First-principles data

compound  symmetry  case  functional  result
TaWMo2  No. 71  (010) face, slab thickness = 6.7 Å  rMS-RPBEl  WF 4.59 eV
Ti3Ni5  No. 123  -  vdW-DF3-opt2  calculated VBM–CBM gap 0.00 eV